Computed values

Compound  Space group  Case  Functional  Remark  Result
monoclinic hafnium oxide  #14  tantalum at an interstitial site (Ta_i), energetically preferred configuration in each charge state  DD-r²SCAN  not checked against measurements  transition level above valence band (+1/0) 5.10 eV; pressure coefficient of the transition level's height above the valence band (+1/0) 1 meV/GPa; pressure coefficient of the transition level's depth below the conduction band (+1/0) 7 meV/GPa
tetragonal strontium titanate  #140  platinum dopant on a titanium site (Pt_Ti), M_tot = 1 μ_B at q = +1, M_tot = 0 μ_B at q = 0  DD-r²SCAN  depends on the cell's size; the host itself traps this carrier about as well; may include a distortion of the host itself  transition level above valence band (+1/0) 0.78 eV; transition level below conduction band (+1/0) 2.97 eV
corundum (alumina)  -  carbon-vacancy pair (C_O–V_O), μ_tot(q = +2) = 0 μB, μ_tot(q = +1) = 1 μB, q = +2 in a metastable atomic configuration  DFT-r2SCAN  this method missed its lab check  transition level above valence band (+2/+1) 1.69 eV; transition level below conduction band (+2/+1) 5.46 eV
HfZrO4  P-1  interstitial Mn, an ordered alloy  r²SCAN with HSE06 band edges  a lower state may be missing; less sure for a partly filled d or f shell; a charge may not be stable; the host's gap may be too narrow  transition level above valence band (+1/0) 4.45 eV; transition level below conduction band (+1/0) 0.92 eV; transition level above valence band (0/-1) 4.63 eV; transition level below conduction band (0/-1) 0.75 eV